Computed values

With optB88-vdW, we obtain for Rh3 Sn7 (space group Im-3m) a density of states within about 0.4 eV of the Fermi level of 0.418 states/eV per atom.
With hybrid DFT (HSE06), we obtain for neutral interstitial H (H_i) in beta-potassium silanide (periodic cell with 40 atoms) a theoretical widest gap near the Fermi level of 1.129 eV, a theoretical gap between filled and empty levels of 1.129 eV, a net spin moment of the cell of 1 μB and a largest spin moment on one atom of 0.102 μB.
Calculations on Nb substituting for Ti (NbTi) in Ti2 W1 (space group P-3m1) (1 of 36 replaced) with PET-OMat-S (machine-learned potential) yield a substitution energy of 0.05 eV.
With DFT (r2SCAN), we obtain for Cu1 Rh4 (space group I4/m) a formation energy of 0.03 eV/atom.